Calculated properties

We ran DFT-r2SCAN on an O atom (bonded to 2 Ga and 2 Zn; 2.98 Å from the defect) at an O vacancy holding one H (charge +1; as H on metal; the missing O was bonded to 3 Ga; nearest metals Ga at 1.8 Å, Ga at 2.0 Å, Ga at 2.2 Å, Ga at 3.1 Å and Zn at 3.1 Å) in amorphous In-Ga-Zn oxide (In:Ga:Zn = 1:4:1) (remark: such values missed their lab check; a learned potential made the glass) and found that its ¹⁷O C_Q is -3.27 MHz and its electric-field-gradient (EFG) asymmetry η is 0.53.